DFT results

* amorphous phase of In-Ga-Zn-O with 1:3:6 cation stoichiometry, O atom (neighbours Ga at 1.86 Å (which has 4 O), Ga at 1.98 Å (4 O), Zn at 2.06 Å (4 O), Zn at 2.08 Å (4 O); 3.01 Å from the defect) at an O vacancy (charge 0; the missing O was bonded to 2 Ga and 1 Zn; nearest metals Ga at 1.3 Å, Ga at 1.7 Å, Zn at 2.3 Å, Ga at 3.1 Å and Zn at 3.1 Å), 1 eV broadening applied, energy calibrant: measured ZnO peak: r²SCAN with half a core hole (remark: such values missed their lab check; a learned potential made the glass) O K-edge onset energy (σ = 0.25 Mb) 533.02 eV, normalized first moment of the O K-edge XAS spectrum over 528–548 eV 538.95 eV, O K-edge NEXAFS peak position (1st of 3) 534.9 eV, hν at the 2nd of 3 O K-edge absorption maxima 536.3 eV, energy of the 3rd of 3 peaks in the O K-edge XAS spectrum 538.6 eV